tetragonal Ba$_2$PdAgC (space group P4/mmm) by SOGGA -> V/N 25.6 Å³/atom